Calculated properties

| crystal | symmetry | case | method | remark | E$_{surf}$ [J/m^2] |
|---|---|---|---|---|---|
| TiCrC2 | R-3m | (11-20) surface, 5.9 Å film | PBEsol | doubtful | 3.1 |